First-principles data

| formula | symmetry | case | functional | remark | work function [eV] |
|---|---|---|---|---|---|
| hexagonal RuTa2N3(10-10) | #189 | t_film = 13.3 Å | r²SCAN | - | 4.75 |
| Au3Al2 | R-3m | (0001) surface, 10.3 Å film | LDA | - | 4.20 |
| CuPd2Fe | - | thin film exposing the (100) face, ~8 Å thick ({110} of the parent tetragonal lattice), outermost Cu replaced by Zn | HSE | - | 4.34 |
| Rh3Pt | P4/mmm | (110) surface, 3.8 Å film | r²SCAN | - | 5.45 |
| hexagonal GaCu3Au3(0001) | #176 | t_film = 11.2 Å | r²SCAN | - | 5.04 |
| rhombohedral Bi2AsTe(10-10) | #166 | t_film = 6.5 Å | v2-sregTM | - | 4.37 |
| monoclinic Nb7S12 | #12 | two-dimensional crystal, 2 monolayers | r2SCAN+D3(BJ) | - | 6.13 |
| CaGe3 | I4/mmm | (101) surface, 12.6 Å film | vdW-DF3-opt1 | - | 4.31 |
| tetragonal Ru2LaSb2(101) | #139 | t_film = 12.3 Å | N12 | - | 4.15 |
| cubic CmPd3(111) | #221 | t_film = 9.4 Å | v2-sregTM | not the ground state | 4.02 |
| cubic PdPtCa2(110) | #225 | t_film = 4.9 Å | r2SCAN+SOC | - | 2.97 |
| tetragonal RuNb2Ta2(110) | #139 | t_film = 9.0 Å | GGA-PBEsol | - | 4.56 |
| orthorhombic ZnP2(010) | #33 | t_film = 10.2 Å | r2SCAN+D3(BJ) | - | 4.82 |
| trigonal Al2NiTi(11-20) | #156 | t_film = 7.0 Å | vdW-DF-cx | - | 3.78 |
| orthorhombic ordered NbW0.5Mo1.5(010) | #65 | t_film = 13.5 Å | r²SCAN | - | 4.52 |
| Fe3As | P63/mmc | (10-10) surface, 13.0 Å film | HSE03 | doubtful | 4.51 |
| Li3In2 | R-3m | (10-11) surface, 11.7 Å film | r²SCAN | - | 3.41 |
| tetragonal PtPdCaGe2(100) | #119 | t_film = 8.6 Å | r²SCAN | - | 4.01 |
| cubic RuWGe2(110) | #225 | t_film = 8.6 Å | HSEsol+SOC | - | 4.54 |
| monoclinic AuAgTe(001) | #12 | t_film = 22.2 Å | HSE | - | 5.12 |
| Rh5Cu | P4/mmm | (101) surface, 7.8 Å film | r2SCAN+SOC | - | 4.60 |
| cubic AlMn(110) | #221 | t_film = 6.2 Å | HSE12s | - | 4.35 |
| Mg4In5Ga | - | (001) film, about 14 Å thick (on the ordered crystal's own axes) | GGA-PBEsol | - | 3.86 |
| AlY | - | thin film exposing the (001) face, thickness ≈ 11 Å | MGGAC | - | 3.52 |